Simulation summary

Formula & Space group & lab value & Functional & Computed energy gap [eV] \\
\hline
SbS2 & C2/c & - & HSE & 1.0 \\
cubic CaTiO3 & Pm-3m & CaTiO3 (Pnma): band gap = 3.5 eV (approximate value) & PBE0 & 4.2 \\